Simulation summary

| Compound | Space group | System | Functional | Result |
|---|---|---|---|---|
| tetragonal Pd₄Fe | I4/m | spin-parallel state | r²SCAN | maximum site-projected spin moment 3.438 Bohr magnetons |
| monoclinic Cu₂AgFrS₂ | C2/c | P-1 ordering | r²SCAN | ρ 4.864 g/cc; average nearest-neighbor distance 2.446 angstrom; cell parameter a 9.487 angstrom; b-axis lattice constant 5.626 angstrom; unit-cell parameter c 13.36 angstrom; angle β between the conventional lattice vectors a and c 91.07 deg |